Simulation summary

GGA-PBE predicts that a neutral Fe-on-Co antisite defect (Fe_{Co}) (14-fold site) in Fe2Co3 (I4/mmm) (25-atom cell) has a density of states within about 0.4 eV of the Fermi level of 0.777 states/eV per atom, a spin polarisation near the Fermi level of -58.38 %, a net spin moment of the cell of 53.37 μB and a largest spin moment on one atom of 2.725 μB.

PBE+D3(BJ) predicts that Se substituting for S (next to 3 Mo) in MoZrS4 (P-6m2) (1 in 16) has a density of states within about 0.4 eV of the Fermi level of 0.187 states/eV per atom.

LDA predicts that an O substitutional on C (O_{C}) in HfZrCN (R3m) (1 in 7) has a density of states within about 0.4 eV of the Fermi level of 0.245 states/eV per atom.

r²SCAN+D3(BJ) predicts that a Sb substitutional on Ta (Sb_{Ta}) in TaIrO4 (Pmn2_1) (25% Sb) has a density of states within about 0.4 eV of the Fermi level of 0.262 states/eV per atom.

r²SCAN predicts that Y3Ag3PbSi2 (P-6) (remark: doubtful: the average over energy may be far from the value at the Fermi level itself, and can even change the other way) has a density of states within about 0.4 eV of the Fermi level of 0.182 states/eV per atom.

GGA-PBE predicts that AuCu3-type YSn3 has a density of states within about 0.4 eV of the Fermi level of 0.507 states/eV per atom.

GGA-PBEsol gives FePtNi (P3m1) a density of states within about 0.4 eV of the Fermi level of 0.968 states/eV per atom, a spin polarisation near the Fermi level of -49.47 % and a largest spin moment on one atom of 2.775 μB.

GGA-PBE gives WGeSi (Fmm2) a density of states within about 0.4 eV of the Fermi level of 0.211 states/eV per atom.

r²SCAN predicts that Sn substituting for Al in RuCuAl2 (P4/mmm) (1 in 16) has a density of states within about 0.4 eV of the Fermi level of 0.275 states/eV per atom.

GGA-PBEsol predicts that a neutral Hf-on-Ta antisite (site 1 of 3) in Hf2ZrTa3N6 (P3m1) (48-atom cell) has a density of states within about 0.4 eV of the Fermi level of 0.296 states/eV per atom.

GGA-PBEsol predicts that a P substitutional on N (P_{N}) (next to 6 Nb) in Nb2WCN2 (P3m1) (1 in 8) has a density of states within about 0.4 eV of the Fermi level of 0.170 states/eV per atom.

GGA-PBE predicts that a neutral N interstitial (N_{i}) in ordered In0.2Al0.8 (I4/mmm) (25-atom cell) (remark: doubtful: the k-mesh, or the interpolation on it, may be too coarse) has a density of states within about 0.4 eV of the Fermi level of 0.390 states/eV per atom.